{"formula": "wurtzite InN", "sg": "P63mc", "case": "Sb substituting for N, 1 in 18", "xc": "HSE06", "remark": "doubtful: it includes the strain energy of another functional's geometry", "substitution energy [eV]": 2.80}
{"formula": "ZnAlNO", "sg": "No. 29", "case": "(1 0 0) facet, 8.2 Å film", "xc": "HSE06", "surface energy [J/m²]": 1.60}
{"formula": "orthorhombic Cu2GeSe3", "sg": "Imm2", "case": "As substituting for Se (next to 3 Cu and 1 Ge), 1 in 15", "xc": "MACE-MPA-0 (machine-learned potential)", "substitution energy [eV]": 0.77}
{"formula": "CuGe", "sg": "No. 194", "case": "neutral point defect Vac_{Ge}, 32-atom cell", "xc": "r2SCAN+SOC", "density of states within about 0.4 eV of the Fermi level [states/eV per atom]": 0.317}
{"formula": "TiV2Se6", "sg": "No. 12", "xc": "rVV10", "volume [Å³ per atom]": 21.9}
{"formula": "BaNiGe2", "sg": "No. 166", "xc": "v2-sregTM", "density of states within about 0.2 eV of the Fermi level [states/eV per atom]": 0.426, "mean Fermi velocity [10⁵ m/s]": 5.251}
{"formula": "Ga4NPAs2", "sg": "No. 121", "case": "(1 0 0) facet, 13.3 Å film", "xc": "r2SCAN", "surface energy [J/m²]": 1.30}
{"formula": "La2YO3", "sg": "No. 164", "case": "(10-10) facet, 12.1 Å film", "xc": "PBEsol", "density of states within about 0.2 eV of the Fermi level [states/eV per atom]": 0.476}
{"formula": "InAlN2", "sg": "No. 8", "xc": "DD-r2SCANH", "computed widest gap near the Fermi level [eV]": 2.960, "computed gap between filled and empty levels [eV]": 2.960, "expt.": "Al0.5In0.5N (alloy, wurtzite, P63mc): optical gap = 2.56 eV (film, sputtered on sapphire, degenerate n-type 10^20-10^21 cm-3, Burstein-Moss shifted)"}
{"formula": "SrNi2ZnF8", "sg": "No. 65", "case": "point defect H_{F} (next to 2 Ni and 1 Zn), 1 in 32", "xc": "r2SCAN", "substitution energy [eV]": 4.35}
{"formula": "Nb3W3Mo2", "sg": "Immm", "case": "(100) surface, 9.0 Å film", "xc": "PBEsol", "density of states within about 0.2 eV of the Fermi level [states/eV per atom]": 0.743}
{"formula": "rock-salt AlN", "case": "point defect Ag_{Al}, 1 in 27", "xc": "r2SCAN", "net spin moment of the cell [μB]": 2, "largest spin moment on one atom [μB]": 0.662}
{"formula": "PdTeI2", "case": "point defect S_{I} (2-fold site) in a sheet, 12.5% S", "xc": "PBEsol", "density of states within about 0.4 eV of the Fermi level [states/eV per atom]": 0.388}
{"formula": "TiRhCuSn", "sg": "No. 216", "xc": "r2SCAN", "lattice constant a [Å]": 6.261}
{"formula": "inverse Heusler Mn2CoGa", "sg": "No. 216", "case": "(1 1 0) facet, 8.0 Å film", "xc": "PBEsol", "remark": "doubtful", "density of states within about 0.2 eV of the Fermi level [states/eV per atom]": 0.948, "spin polarisation near the Fermi level [%]": 33.39, "largest spin moment on one atom [μB]": 3.243}
{"formula": "Mg2MnCl6", "sg": "C2/m", "case": "sheet, 1 layer", "xc": "HSE06", "ionization energy [eV]": 7.89}
{"formula": "AuInBi", "sg": "No. 186", "case": "(11-20) facet, 9.0 Å film", "xc": "r2SCAN+SOC", "remark": "doubtful: it includes the strain energy of another functional's geometry", "surface energy [J/m²]": 0.34}
{"formula": "hexagonal U3O8", "case": "(10-10) facet, 17.6 Å film", "xc": "PBEsol", "mean distance to the nearest neighbour [Å]": 2.070, "distance between the film's outermost nuclei [Å]": 16.33, "shortest distance between two atoms [Å]": 1.954}
{"formula": "Ca2Ni3CuSi2", "sg": "No. 156", "case": "(11-20) facet, 9.9 Å film", "xc": "PET-OMat-S (machine-learned potential)", "surface energy [J/m²]": 1.31}
{"formula": "PbCdSn2S4", "sg": "No. 6", "case": "atomically thin sheet, 1 layer", "xc": "LDA", "remark": "doubtful", "ionization energy [eV]": 3.90}
{"formula": "TeBr4", "sg": "No. 2", "case": "neutral point defect Li_{i}, 30-atom cell", "xc": "PBEsol+D3(BJ)", "net spin moment of the cell [μB]": 1, "largest spin moment on one atom [μB]": 0.279}
{"formula": "PtPd5", "sg": "P-6m2", "case": "Fe substituting for Pd (site 2 of 3), 1 in 45", "xc": "r2SCAN+rVV10", "remark": "doubtful: it includes the strain energy of another functional's geometry", "substitution energy [eV]": -1.62}
{"formula": "Ca2AlTaO6", "sg": "P21/c", "case": "(010) surface, 8.1 Å film", "xc": "r2SCAN+rVV10", "electron affinity [eV]": 2.53}
{"formula": "BaSrMgPd", "sg": "R3m", "case": "neutral Pd-on-Sr antisite, 28-atom cell", "xc": "HSE06", "density of states within about 0.4 eV of the Fermi level [states/eV per atom]": 0.588}